First-principles data

r2SCAN meta-GGA run on Bi₂MnZr₃Hf₃ (P-62m) finished: g(E_F) = 0.47 per eV per atom
r2SCAN meta-GGA run on SnRh₄La₂Sb₃ (P-4m2) finished: g(E_F) = 0.52 per eV per atom
r²SCAN+rVV10 run on V₂NiSe₄S₂ (C2/m) finished: g(E_F) = 0.25 per eV per atom
r2SCAN meta-GGA run on LaPdAuIn2 (P4/nmm) finished: g(E_F) = 0.59 per eV per atom
r2SCAN meta-GGA run on BaMg2InSi (I4mm) finished: g(E_F) = 0.29 per eV per atom
r2SCAN meta-GGA run on Pd₂YCaP₂ (P-3m1) finished: g(E_F) = 0.20 per eV per atom
r2SCAN meta-GGA run on Al₅Ni (I4/mcm) finished: g(E_F) = 0.23 per eV per atom
r2SCAN meta-GGA run on ScMgHfFe (P4mm) finished: g(E_F) = 0.44 per eV per atom